Relaxed structures from a DFT study of W at the coincidence interface of Cu(111) with Ru(0001)

They can include metastable forms and reference structures, such as a clean host or a free molecule. Learned potentials proposed many of the starting structures, and made any amorphous part.

A periodic cell (Cu90Ru48W), relaxed in r2SCAN with the first 25 atoms held:
139
Lattice="8.8487 2.1895 0 -6.3205 6.5684 0 0 0 23.3596" pbc="T T T"
Ru 1.865 1.82 19.224
Ru -0.64 2.51 19.224
Ru 6.286 2.876 19.211
Ru 3.736 3.631 19.201
Ru 1.248 4.398 19.211
Ru -1.245 5.075 19.206
Ru 5.706 5.415 19.201
Ru -3.764 5.81 19.211
Ru 3.176 6.228 19.201
Ru -6.305 6.564 19.224
Ru 0.625 6.946 19.206
Ru -1.931 7.631 19.206
Cu 0.414 1.442 21.442
Cu 3.009 1.428 21.478
Cu 5.542 1.465 21.459
Cu 1.751 3.516 21.503
Cu -0.872 3.696 21.478
Cu 6.797 3.752 21.503
Cu 0.398 5.747 21.459
Cu -4.779 5.815 21.503
Cu -2.171 5.871 21.459
Cu 1.633 7.959 21.478
Cu 4.341 3.645 21.597
Cu -3.459 3.742 21.597
Cu 2.886 5.696 21.597
Cu 1.688 0.738 0.169
Cu -2.118 2.921 0.219
Cu 0.394 2.897 0.169
Cu 2.966 2.901 0.221
Cu 5.527 2.893 0.23
Cu 8.021 2.885 0.169
Cu -3.392 5.143 0.23
Cu -0.875 5.1 0.187
Cu 1.647 5.052 0.231
Cu -2.09 7.302 0.186
Cu 0.425 7.254 0.186
Cu 2.934 7.266 0.22
Cu 4.21 5.092 0.276
Cu -0.844 2.154 2.247
Cu 1.674 2.186 2.248
Cu -5.877 6.558 2.247
Cu -0.839 6.552 2.245
Cu 4.224 2.181 2.265
Cu 6.766 2.158 2.259
Cu -2.115 4.365 2.266
Cu 0.401 4.352 2.261
Cu 2.944 4.361 2.292
Cu 5.486 4.357 2.291
Cu 1.692 6.542 2.266
Cu -3.365 6.577 2.26
Cu 4.219 6.56 2.292
Cu 0.431 1.443 4.325
Cu 5.489 1.444 4.302
Cu 2.944 1.464 4.306
Cu -3.359 3.626 4.343
Cu -0.843 3.608 4.307
Cu 1.679 3.639 4.334
Cu 4.216 3.634 4.343
Cu 6.753 3.616 4.332
Cu -4.611 5.833 4.332
Cu -2.099 5.822 4.303
Cu 0.431 5.82 4.304
Cu 2.963 5.827 4.344
Cu 1.721 8.015 4.304
Cu -0.827 5.062 6.337
Cu -2.117 7.296 6.336
Cu 0.464 7.298 6.335
Cu 1.699 0.728 6.394
Cu -2.098 2.869 6.396
Cu 0.424 2.894 6.396
Cu 2.938 2.924 6.395
Cu 5.48 2.894 6.388
Cu 8.035 2.898 6.394
Cu -3.342 5.086 6.389
Cu 1.697 5.107 6.391
Cu 4.227 5.091 6.409
Cu 2.996 7.294 6.395
Cu 4.158 2.195 8.441
Cu 6.75 2.224 8.446
Cu -2.07 4.288 8.446
Cu -3.388 6.517 8.447
W -0.822 6.552 8.408
Cu 1.759 6.605 8.445
Cu -0.814 2.165 8.49
Cu 1.69 2.166 8.489
Cu 0.486 4.346 8.452
Cu 5.467 4.343 8.478
Cu 2.962 4.396 8.479
Cu 4.263 6.538 8.478
Cu -5.878 6.566 8.489
Cu 2.909 1.3 10.535
Cu 5.359 1.484 10.47
Cu -0.674 3.651 10.543
Cu -2.039 5.686 10.477
Cu 0.546 5.929 10.479
Cu 1.616 8.139 10.537
Cu 0.438 1.443 10.592
Cu -3.314 3.584 10.576
Cu 1.767 3.643 10.557
Cu 4.162 3.624 10.572
Cu 6.709 3.686 10.556
Cu -4.63 5.758 10.556
Cu 2.995 5.884 10.577
Ru 1.473 0.368 12.812
Ru 3.395 2.192 12.831
Ru 0.815 2.884 12.81
Ru 7.817 3.243 12.812
Ru -1.721 3.636 12.83
Ru 5.293 4.001 12.826
Ru 2.732 4.692 12.826
Ru 4.608 6.56 12.827
Ru 2.109 7.236 12.831
Ru 0.178 5.41 12.856
Ru -2.346 6.223 12.858
Ru -0.378 8 12.857
Ru 1.893 1.809 14.943
Ru -0.643 2.532 14.943
Ru 6.318 2.9 14.932
Ru 1.26 4.354 14.933
Ru -1.282 5.083 14.937
Ru -3.801 5.818 14.935
Ru 0.637 6.904 14.938
Ru -1.899 7.654 14.936
Ru 2.526 8.731 14.945
Ru 3.788 3.634 14.961
Ru 5.676 5.45 14.96
Ru 3.16 6.177 14.962
Ru 3.363 2.169 17.102
Ru 0.834 2.903 17.097
Ru 7.787 3.26 17.098
Ru -1.689 3.627 17.102
Ru 5.258 3.985 17.116
Ru 2.728 4.731 17.115
Ru 0.2 5.458 17.079
Ru -2.317 6.186 17.081
Ru 4.638 6.549 17.116
Ru -4.846 6.914 17.099
Ru 2.101 7.281 17.102
Ru -0.429 8.002 17.081

A slab (Cu90Ru48W), relaxed in r2SCAN with the first 25 atoms held:
139
Lattice="8.8487 2.1895 0 -6.3205 6.5684 0 0 0 34.05" pbc="T T F"
Ru 1.866 1.82 12.896
Ru -0.639 2.51 12.896
Ru 6.286 2.876 12.884
Ru 3.737 3.631 12.874
Ru 1.248 4.398 12.884
Ru -1.245 5.075 12.879
Ru 5.706 5.415 12.874
Ru -3.764 5.81 12.884
Ru 3.176 6.228 12.874
Ru -6.305 6.564 12.896
Ru 0.625 6.947 12.879
Ru -1.93 7.631 12.879
Cu 0.414 1.442 15.114
Cu 5.542 1.466 15.132
Cu 0.399 5.747 15.132
Cu -2.17 5.871 15.132
Cu 3.009 1.429 15.15
Cu 1.751 3.516 15.176
Cu -0.872 3.696 15.15
Cu 6.798 3.752 15.176
Cu -4.779 5.815 15.176
Cu 1.633 7.959 15.15
Cu 4.342 3.646 15.269
Cu -3.458 3.742 15.269
Cu 2.887 5.697 15.269
Ru 3.358 2.175 6.508
Ru 0.828 2.901 6.508
Ru 7.786 3.264 6.507
Ru -1.698 3.628 6.508
Ru 5.255 3.996 6.511
Ru 2.728 4.727 6.51
Ru 0.199 5.455 6.505
Ru -2.329 6.186 6.505
Ru 4.625 6.55 6.51
Ru -4.856 6.918 6.508
Ru 2.099 7.281 6.507
Ru -0.433 8.01 6.505
Ru 1.885 1.808 8.613
Ru -0.642 2.535 8.612
Ru 6.31 2.903 8.607
Ru 3.781 3.633 8.605
Ru 1.256 4.362 8.606
Ru -1.274 5.089 8.599
Ru 5.677 5.454 8.605
Ru -3.802 5.819 8.606
Ru 3.152 6.186 8.604
Ru 0.625 6.917 8.599
Ru -1.908 7.647 8.599
Ru 2.52 8.741 8.612
Ru 3.361 2.171 10.774
Ru 0.833 2.907 10.78
Ru 7.785 3.263 10.782
Ru -1.691 3.63 10.774
Ru 5.255 3.99 10.788
Ru 2.728 4.735 10.788
Ru 0.201 5.462 10.753
Ru -2.318 6.185 10.754
Ru 4.636 6.55 10.787
Ru -4.847 6.915 10.78
Ru 2.1 7.283 10.774
Ru -0.432 8.005 10.754
Cu 1.678 0.73 17.211
Cu 0.392 2.888 17.213
Cu 8.014 2.883 17.215
Cu -0.879 5.095 17.229
Cu 0.418 7.249 17.229
Cu -2.095 7.295 17.231
Cu -2.123 2.915 17.259
Cu 2.961 2.893 17.258
Cu 5.52 2.887 17.27
Cu 1.643 5.047 17.27
Cu -3.393 5.136 17.268
Cu 4.205 5.085 17.317
Cu 2.928 7.256 17.256
Cu -0.857 2.153 19.301
Cu 1.668 2.17 19.299
Cu 4.214 2.166 19.318
Cu 6.748 2.151 19.313
Cu 0.39 4.342 19.308
Cu 2.931 4.348 19.333
Cu 5.472 4.345 19.335
Cu -2.125 4.356 19.316
Cu -5.902 6.538 19.295
Cu -0.853 6.54 19.305
Cu 1.673 6.53 19.314
Cu -3.384 6.565 19.306
Cu 4.208 6.552 19.329
Cu 0.405 1.421 21.362
Cu 2.932 1.435 21.375
Cu 5.466 1.424 21.381
Cu -3.383 3.616 21.387
Cu -0.863 3.612 21.377
Cu 1.663 3.614 21.381
Cu 4.198 3.615 21.392
Cu 6.73 3.611 21.384
Cu -4.647 5.81 21.378
Cu -2.127 5.811 21.369
Cu 0.404 5.801 21.377
Cu 2.939 5.806 21.381
Cu 1.675 7.989 21.375
Cu 1.666 0.694 23.434
Cu -2.125 2.882 23.449
Cu 0.397 2.874 23.447
Cu 2.929 2.884 23.449
Cu 7.986 2.874 23.441
Cu -3.39 5.077 23.437
Cu -0.866 5.079 23.447
Cu 4.205 5.073 23.449
Cu -2.13 7.271 23.439
Cu 0.405 7.261 23.444
Cu 2.935 7.263 23.438
Cu 5.46 2.882 23.45
Cu 1.674 5.072 23.451
Cu -0.875 2.114 25.524
Cu 1.695 2.128 25.519
Cu 6.713 2.143 25.508
Cu 4.193 2.16 25.509
Cu -2.162 4.323 25.52
Cu 2.964 4.346 25.527
Cu 5.467 4.333 25.512
Cu -5.911 6.535 25.496
Cu -3.388 6.521 25.495
Cu 4.185 6.532 25.499
Cu -0.885 6.555 25.522
Cu 1.669 6.565 25.52
W 0.4 4.338 25.625
Cu -4.654 5.798 27.541
Cu 0.403 1.409 27.56
Cu 2.946 1.405 27.556
Cu 5.456 1.435 27.57
Cu -3.411 3.601 27.558
Cu 4.209 3.601 27.573
Cu 6.707 3.597 27.573
Cu -2.134 5.8 27.559
Cu 2.937 5.803 27.562
Cu 1.67 8.008 27.556
Cu -0.89 3.594 27.668
Cu 1.689 3.589 27.667
Cu 0.404 5.828 27.664

A slab (Cu91Ru48W), relaxed in r2SCAN with the first 25 atoms held:
140
Lattice="8.8487 2.1895 0 -6.3205 6.5684 0 0 0 34.05" pbc="T T F"
Ru 1.866 1.82 12.896
Ru -0.639 2.51 12.896
Ru 6.286 2.876 12.884
Ru 3.737 3.631 12.874
Ru 1.248 4.398 12.884
Ru -1.245 5.075 12.879
Ru 5.706 5.415 12.874
Ru -3.764 5.81 12.884
Ru 3.176 6.228 12.874
Ru -6.305 6.564 12.896
Ru 0.625 6.947 12.879
Ru -1.93 7.631 12.879
Cu 0.414 1.442 15.114
Cu 5.542 1.466 15.132
Cu 0.399 5.747 15.132
Cu -2.17 5.871 15.132
Cu 3.009 1.429 15.15
Cu 1.751 3.516 15.176
Cu -0.872 3.696 15.15
Cu 6.798 3.752 15.176
Cu -4.779 5.815 15.176
Cu 1.633 7.959 15.15
Cu 4.342 3.646 15.269
Cu -3.458 3.742 15.269
Cu 2.887 5.697 15.269
W -1.903 7.646 4.711
Ru 3.293 2.243 6.386
Ru -2.355 6.094 6.383
Ru -0.335 8.035 6.382
Ru 0.825 2.917 6.51
Ru 7.804 3.265 6.512
Ru -1.703 3.616 6.509
Ru 5.26 4.005 6.508
Ru 2.717 4.736 6.512
Ru 0.209 5.449 6.501
Ru 4.628 6.535 6.513
Ru -4.864 6.915 6.508
Ru 2.114 7.29 6.511
Ru 1.89 1.806 8.624
Ru -0.64 2.535 8.61
Ru 6.306 2.902 8.619
Ru 3.786 3.63 8.618
Ru 1.259 4.36 8.601
Ru -1.27 5.094 8.611
Ru 5.68 5.456 8.6
Ru -3.799 5.824 8.619
Ru 3.154 6.188 8.604
Ru 0.621 6.915 8.611
Ru -1.908 7.648 8.634
Ru 2.518 8.741 8.61
Ru -2.319 6.179 10.746
Ru -0.425 8.008 10.746
Ru 3.357 2.176 10.767
Ru 0.833 2.91 10.776
Ru 7.787 3.263 10.777
Ru -1.691 3.629 10.771
Ru 5.254 3.986 10.8
Ru 2.728 4.736 10.783
Ru 0.201 5.465 10.765
Ru 4.638 6.548 10.783
Ru -4.843 6.916 10.791
Ru 2.101 7.285 10.772
Cu 1.681 0.729 17.213
Cu 0.393 2.889 17.214
Cu 8.015 2.883 17.213
Cu -0.878 5.095 17.229
Cu 0.42 7.249 17.229
Cu -2.094 7.296 17.229
Cu -2.121 2.916 17.259
Cu 2.961 2.894 17.258
Cu 5.521 2.888 17.27
Cu 1.644 5.048 17.271
Cu -3.395 5.136 17.271
Cu 4.206 5.087 17.315
Cu 2.93 7.26 17.259
Cu 6.75 2.15 19.31
Cu -0.855 2.154 19.3
Cu 1.67 2.17 19.299
Cu 4.213 2.168 19.315
Cu 0.392 4.344 19.309
Cu 2.933 4.349 19.333
Cu 5.475 4.347 19.332
Cu -2.125 4.357 19.316
Cu -5.9 6.544 19.299
Cu -0.852 6.542 19.303
Cu 1.676 6.532 19.316
Cu 4.205 6.55 19.333
Cu -3.378 6.564 19.31
Cu 0.409 1.426 21.369
Cu 2.936 1.433 21.375
Cu 5.467 1.426 21.375
Cu -3.384 3.616 21.387
Cu -0.861 3.612 21.375
Cu 1.666 3.616 21.379
Cu 4.201 3.616 21.387
Cu 6.732 3.611 21.379
Cu -4.645 5.811 21.379
Cu -2.121 5.809 21.375
Cu 0.406 5.803 21.375
Cu 2.937 5.806 21.387
Cu 1.679 7.993 21.375
Cu 1.669 0.698 23.44
Cu -2.123 2.883 23.444
Cu 0.403 2.884 23.44
Cu 2.932 2.886 23.444
Cu 5.462 2.884 23.443
Cu 7.992 2.884 23.44
Cu -3.387 5.076 23.443
Cu -0.86 5.073 23.439
Cu 1.668 5.074 23.443
Cu 4.197 5.075 23.448
Cu -2.123 7.265 23.44
Cu 0.406 7.263 23.439
Cu 2.935 7.265 23.444
Cu -0.862 2.147 25.499
Cu 1.666 2.148 25.499
Cu 4.194 2.147 25.499
Cu 6.724 2.147 25.498
Cu -2.126 4.337 25.499
Cu 0.401 4.336 25.498
Cu 2.93 4.337 25.502
Cu 5.459 4.336 25.502
Cu -5.917 6.527 25.499
Cu -3.39 6.527 25.499
Cu -0.862 6.526 25.497
Cu 1.667 6.526 25.499
Cu 4.195 6.527 25.502
Cu 0.402 1.415 27.541
Cu 2.93 1.415 27.541
Cu 5.459 1.414 27.54
Cu -3.389 3.604 27.543
Cu -0.862 3.604 27.541
Cu 1.666 3.604 27.542
Cu 4.195 3.604 27.543
Cu 6.723 3.603 27.542
Cu -4.654 5.794 27.542
Cu -2.125 5.794 27.54
Cu 0.402 5.793 27.54
Cu 2.931 5.794 27.543
Cu 1.667 7.983 27.541

A slab (Cu91Ru48W), relaxed in r2SCAN with the first 25 atoms held:
140
Lattice="8.8487 2.1895 0 -6.3205 6.5684 0 0 0 34.05" pbc="T T F"
Ru 1.866 1.82 12.896
Ru -0.639 2.51 12.896
Ru 6.286 2.876 12.884
Ru 3.737 3.631 12.874
Ru 1.248 4.398 12.884
Ru -1.245 5.075 12.879
Ru 5.706 5.415 12.874
Ru -3.764 5.81 12.884
Ru 3.176 6.228 12.874
Ru -6.305 6.564 12.896
Ru 0.625 6.947 12.879
Ru -1.93 7.631 12.879
Cu 0.414 1.442 15.114
Cu 5.542 1.466 15.132
Cu 0.399 5.747 15.132
Cu -2.17 5.871 15.132
Cu 3.009 1.429 15.15
Cu 1.751 3.516 15.176
Cu -0.872 3.696 15.15
Cu 6.798 3.752 15.176
Cu -4.779 5.815 15.176
Cu 1.633 7.959 15.15
Cu 4.342 3.646 15.269
Cu -3.458 3.742 15.269
Cu 2.887 5.697 15.269
W 0.409 1.44 4.676
Ru 0.853 2.983 6.358
Ru 7.704 3.242 6.365
Ru -4.794 6.858 6.358
Ru 3.371 2.177 6.492
Ru -1.705 3.638 6.489
Ru 5.249 3.992 6.515
Ru 2.73 4.736 6.514
Ru 0.206 5.464 6.508
Ru -2.322 6.177 6.511
Ru 4.634 6.546 6.512
Ru 2.097 7.267 6.488
Ru -0.44 8.01 6.512
Ru 1.881 1.807 8.639
Ru -0.637 2.531 8.638
Ru 3.773 3.632 8.586
Ru -1.266 5.083 8.581
Ru 5.684 5.446 8.585
Ru 3.157 6.194 8.585
Ru 0.626 6.926 8.58
Ru -1.915 7.643 8.582
Ru 2.524 8.746 8.638
Ru 6.298 2.9 8.663
Ru 1.261 4.373 8.66
Ru -3.794 5.81 8.66
Ru 3.363 2.172 10.774
Ru 0.833 2.907 10.778
Ru 7.786 3.262 10.778
Ru -1.691 3.631 10.773
Ru 5.251 3.994 10.791
Ru 2.734 4.736 10.79
Ru 0.197 5.468 10.757
Ru -2.311 6.186 10.756
Ru 4.635 6.544 10.79
Ru -4.847 6.916 10.778
Ru 2.101 7.282 10.773
Ru -0.434 7.998 10.756
Cu 1.682 0.728 17.213
Cu 0.393 2.889 17.213
Cu 8.015 2.882 17.212
Cu -0.878 5.095 17.23
Cu 0.42 7.248 17.23
Cu -2.093 7.295 17.23
Cu -2.122 2.916 17.258
Cu 2.962 2.893 17.258
Cu 5.521 2.887 17.27
Cu 1.644 5.047 17.27
Cu -3.395 5.135 17.271
Cu 4.206 5.086 17.315
Cu 2.929 7.259 17.258
Cu 6.75 2.148 19.31
Cu -0.855 2.152 19.299
Cu 1.669 2.169 19.299
Cu 4.213 2.167 19.315
Cu 0.392 4.343 19.309
Cu 2.932 4.348 19.332
Cu 5.475 4.346 19.333
Cu -2.125 4.356 19.316
Cu -5.9 6.542 19.299
Cu -0.852 6.54 19.304
Cu 1.676 6.53 19.315
Cu 4.205 6.549 19.333
Cu -3.378 6.562 19.311
Cu 0.408 1.425 21.369
Cu 2.935 1.432 21.375
Cu 5.467 1.425 21.375
Cu -3.384 3.614 21.387
Cu -0.861 3.61 21.375
Cu 1.666 3.614 21.379
Cu 4.2 3.615 21.386
Cu 6.732 3.609 21.379
Cu -4.645 5.809 21.38
Cu -2.121 5.807 21.375
Cu 0.406 5.802 21.375
Cu 2.936 5.804 21.387
Cu 1.679 7.991 21.375
Cu 1.669 0.695 23.44
Cu -2.123 2.881 23.444
Cu 0.403 2.881 23.44
Cu 2.931 2.884 23.444
Cu 5.462 2.882 23.443
Cu 7.991 2.881 23.441
Cu -3.387 5.073 23.443
Cu -0.86 5.071 23.439
Cu 1.667 5.072 23.443
Cu 4.197 5.072 23.448
Cu -2.123 7.263 23.439
Cu 0.406 7.261 23.439
Cu 2.934 7.263 23.444
Cu -0.862 2.144 25.5
Cu 1.665 2.145 25.499
Cu 4.194 2.145 25.499
Cu 6.723 2.144 25.498
Cu -2.126 4.334 25.499
Cu 0.401 4.334 25.498
Cu 2.929 4.334 25.502
Cu 5.458 4.334 25.502
Cu -5.918 6.524 25.499
Cu -3.39 6.525 25.498
Cu -0.862 6.524 25.496
Cu 1.666 6.524 25.499
Cu 4.195 6.524 25.502
Cu 0.402 1.412 27.542
Cu 2.93 1.412 27.54
Cu 5.458 1.412 27.54
Cu -3.39 3.601 27.543
Cu -0.862 3.601 27.541
Cu 1.665 3.602 27.542
Cu 4.194 3.601 27.543
Cu 6.722 3.601 27.543
Cu -4.654 5.791 27.542
Cu -2.126 5.791 27.54
Cu 0.402 5.791 27.54
Cu 2.93 5.791 27.543
Cu 1.666 7.98 27.541

A slab (Cu90Ru48W, net moment 1 μB), relaxed in r2SCAN with the first 25 atoms held:
139
Lattice="8.8487 2.1895 0 -6.3205 6.5684 0 0 0 34.05" pbc="T T F"
Ru 1.866 1.82 12.896
Ru -0.639 2.51 12.896
Ru 6.286 2.876 12.884
Ru 3.737 3.631 12.874
Ru 1.248 4.398 12.884
Ru -1.245 5.075 12.879
Ru 5.706 5.415 12.874
Ru -3.764 5.81 12.884
Ru 3.176 6.228 12.874
Ru -6.305 6.564 12.896
Ru 0.625 6.947 12.879
Ru -1.93 7.631 12.879
Cu 0.414 1.442 15.114
Cu 5.542 1.466 15.132
Cu 0.399 5.747 15.132
Cu -2.17 5.871 15.132
Cu 3.009 1.429 15.15
Cu 1.751 3.516 15.176
Cu -0.872 3.696 15.15
Cu 6.798 3.752 15.176
Cu -4.779 5.815 15.176
Cu 1.633 7.959 15.15
Cu 4.342 3.646 15.269
Cu -3.458 3.742 15.269
Cu 2.887 5.697 15.269
Ru 3.356 2.174 6.508
Ru 0.827 2.9 6.508
Ru 7.784 3.263 6.507
Ru -1.7 3.627 6.508
Ru 5.254 3.995 6.511
Ru 2.726 4.726 6.51
Ru 0.198 5.454 6.505
Ru -2.33 6.185 6.505
Ru 4.624 6.549 6.51
Ru -4.856 6.917 6.508
Ru 2.098 7.28 6.507
Ru -0.433 8.009 6.505
Ru 1.884 1.807 8.613
Ru -0.643 2.534 8.613
Ru 6.309 2.902 8.607
Ru 3.78 3.632 8.605
Ru 1.255 4.36 8.607
Ru -1.275 5.088 8.6
Ru 5.677 5.453 8.604
Ru -3.803 5.818 8.606
Ru 3.152 6.186 8.604
Ru 0.624 6.917 8.599
Ru -1.909 7.646 8.6
Ru 2.519 8.741 8.612
Ru 3.361 2.171 10.774
Ru 0.833 2.907 10.78
Ru 7.785 3.262 10.782
Ru -1.692 3.63 10.775
Ru 5.255 3.99 10.787
Ru 2.728 4.734 10.788
Ru 0.201 5.462 10.753
Ru -2.319 6.185 10.754
Ru 4.636 6.549 10.787
Ru -4.848 6.915 10.78
Ru 2.1 7.283 10.775
Ru -0.432 8.004 10.754
Cu 1.681 0.729 17.214
Cu 0.393 2.889 17.214
Cu 8.015 2.883 17.214
Cu -0.877 5.093 17.227
Cu 0.42 7.249 17.23
Cu -2.094 7.295 17.23
Cu -2.122 2.916 17.258
Cu 2.961 2.893 17.259
Cu 5.519 2.888 17.267
Cu 1.644 5.047 17.27
Cu -3.394 5.135 17.271
Cu 4.206 5.087 17.315
Cu 2.931 7.261 17.256
Cu -0.855 2.154 19.3
Cu 1.669 2.171 19.303
Cu 4.213 2.167 19.317
Cu 6.746 2.152 19.305
Cu 0.392 4.344 19.311
Cu 2.933 4.349 19.333
Cu 5.474 4.347 19.333
Cu -2.125 4.357 19.316
Cu -5.9 6.545 19.301
Cu -0.852 6.538 19.299
Cu 1.679 6.534 19.311
Cu -3.379 6.564 19.311
Cu 4.205 6.551 19.333
Cu 0.409 1.428 21.376
Cu 2.935 1.433 21.382
Cu 5.467 1.419 21.369
Cu -3.383 3.616 21.384
Cu -0.856 3.614 21.375
Cu 1.668 3.616 21.385
Cu 4.2 3.612 21.387
Cu 6.732 3.61 21.377
Cu -4.647 5.815 21.38
Cu -2.119 5.81 21.373
Cu 0.414 5.807 21.37
Cu 2.936 5.808 21.385
Cu 1.673 7.998 21.37
Cu -2.115 2.881 23.429
Cu 5.464 2.87 23.434
Cu 7.991 2.886 23.448
Cu -3.387 5.081 23.428
Cu -0.848 5.08 23.431
Cu 4.194 5.07 23.433
Cu -2.123 7.261 23.447
Cu 0.407 7.263 23.443
Cu 2.924 7.271 23.435
Cu 1.668 0.699 23.453
Cu 0.408 2.886 23.454
Cu 2.933 2.883 23.457
Cu 1.673 5.075 23.452
Cu -0.862 2.148 25.516
Cu 1.669 2.15 25.522
Cu 4.197 2.145 25.512
Cu 6.726 2.147 25.511
Cu -2.114 4.341 25.474
Cu 0.409 4.341 25.511
Cu 2.934 4.343 25.518
Cu 5.46 4.33 25.476
Cu -5.918 6.532 25.512
Cu -3.384 6.526 25.515
Cu -0.856 6.53 25.509
Cu 1.668 6.531 25.512
Cu 4.192 6.535 25.476
W -3.387 3.61 27.543
Cu 0.394 1.439 27.564
Cu 2.923 1.401 27.563
Cu 5.473 1.433 27.558
Cu -0.83 3.631 27.588
Cu 1.691 3.61 27.565
Cu 4.203 3.573 27.588
Cu 6.752 3.593 27.591
Cu -4.685 5.813 27.588
Cu -2.12 5.829 27.59
Cu 0.389 5.8 27.56
Cu 2.907 5.784 27.593
Cu 1.677 7.971 27.56

A slab (Cu90Ru48W), relaxed in r2SCAN with the first 25 atoms held:
139
Lattice="8.8487 2.1895 0 -6.3205 6.5684 0 0 0 34.05" pbc="T T F"
Ru 1.866 1.82 12.896
Ru -0.639 2.51 12.896
Ru 6.286 2.876 12.884
Ru 3.737 3.631 12.874
Ru 1.248 4.398 12.884
Ru -1.245 5.075 12.879
Ru 5.706 5.415 12.874
Ru -3.764 5.81 12.884
Ru 3.176 6.228 12.874
Ru -6.305 6.564 12.896
Ru 0.625 6.947 12.879
Ru -1.93 7.631 12.879
Cu 0.414 1.442 15.114
Cu 5.542 1.466 15.132
Cu 0.399 5.747 15.132
Cu -2.17 5.871 15.132
Cu 3.009 1.429 15.15
Cu 1.751 3.516 15.176
Cu -0.872 3.696 15.15
Cu 6.798 3.752 15.176
Cu -4.779 5.815 15.176
Cu 1.633 7.959 15.15
Cu 4.342 3.646 15.269
Cu -3.458 3.742 15.269
Cu 2.887 5.697 15.269
W 5.679 5.458 4.714
Ru -1.602 3.65 6.386
Ru 5.228 3.901 6.387
Ru 4.557 6.619 6.389
Ru 3.358 2.156 6.512
Ru 0.843 2.908 6.513
Ru 7.793 3.256 6.505
Ru 2.718 4.724 6.51
Ru 0.216 5.454 6.509
Ru -2.324 6.195 6.502
Ru -4.867 6.924 6.51
Ru 2.092 7.296 6.512
Ru -0.44 7.996 6.507
Ru 1.884 1.807 8.611
Ru -0.646 2.531 8.626
Ru 6.312 2.907 8.618
Ru 3.782 3.637 8.617
Ru 1.254 4.36 8.604
Ru -1.279 5.087 8.611
Ru 5.678 5.451 8.643
Ru -3.797 5.816 8.62
Ru 3.157 6.182 8.619
Ru 0.625 6.915 8.598
Ru -1.907 7.648 8.595
Ru 2.522 8.739 8.609
Ru -0.434 8.003 10.749
Ru 3.362 2.169 10.77
Ru 0.835 2.908 10.777
Ru 7.782 3.264 10.792
Ru -1.683 3.631 10.767
Ru 5.252 3.984 10.779
Ru 2.732 4.736 10.798
Ru 0.203 5.461 10.75
Ru -2.317 6.182 10.767
Ru 4.632 6.554 10.779
Ru -4.849 6.916 10.777
Ru 2.1 7.285 10.771
Cu 1.681 0.729 17.213
Cu 0.394 2.89 17.213
Cu 8.016 2.883 17.214
Cu -0.877 5.096 17.231
Cu 0.42 7.249 17.23
Cu -2.094 7.296 17.23
Cu -2.121 2.917 17.258
Cu 2.962 2.894 17.257
Cu 5.521 2.888 17.271
Cu 1.644 5.048 17.271
Cu -3.396 5.136 17.27
Cu 4.206 5.087 17.314
Cu 2.93 7.26 17.259
Cu -0.856 2.155 19.299
Cu 1.669 2.17 19.299
Cu 4.213 2.169 19.316
Cu 6.75 2.15 19.311
Cu 0.39 4.343 19.31
Cu 2.933 4.348 19.331
Cu 5.475 4.348 19.333
Cu -2.128 4.357 19.317
Cu -5.899 6.542 19.299
Cu -0.853 6.542 19.305
Cu 1.675 6.53 19.317
Cu 4.205 6.548 19.334
Cu -3.379 6.563 19.31
Cu 0.408 1.426 21.366
Cu 2.936 1.436 21.372
Cu 5.468 1.429 21.376
Cu -3.384 3.617 21.395
Cu -0.865 3.613 21.376
Cu 1.665 3.617 21.376
Cu 4.202 3.62 21.387
Cu 6.733 3.614 21.38
Cu -4.644 5.81 21.379
Cu -2.123 5.811 21.377
Cu 0.404 5.804 21.376
Cu 2.938 5.804 21.388
Cu 1.68 7.992 21.376
Cu 1.672 0.695 23.433
Cu 0.4 2.882 23.433
Cu 2.931 2.889 23.438
Cu 5.463 2.891 23.443
Cu 7.994 2.883 23.438
Cu -0.867 5.07 23.437
Cu 1.665 5.072 23.441
Cu -2.125 7.267 23.437
Cu 0.406 7.263 23.437
Cu 2.941 7.259 23.442
Cu -2.126 2.884 23.455
Cu -3.387 5.072 23.454
Cu 4.2 5.075 23.46
Cu -0.869 2.149 25.498
Cu 1.666 2.147 25.484
Cu 6.72 2.148 25.489
Cu 4.197 2.15 25.486
Cu -2.146 4.326 25.534
Cu 0.397 4.337 25.484
Cu 2.936 4.342 25.5
Cu 5.459 4.359 25.539
Cu -5.917 6.522 25.486
Cu -3.389 6.519 25.497
Cu -0.86 6.523 25.487
Cu 1.669 6.529 25.489
Cu 4.215 6.515 25.539
Cu 0.399 1.421 27.536
Cu 2.926 1.411 27.536
Cu 5.462 1.423 27.536
Cu -0.838 3.603 27.508
Cu 1.671 3.604 27.536
Cu 4.179 3.584 27.511
Cu 6.736 3.583 27.512
Cu -4.666 5.818 27.51
Cu -2.115 5.817 27.509
Cu 0.393 5.794 27.535
Cu 2.905 5.794 27.512
Cu 1.67 7.976 27.538
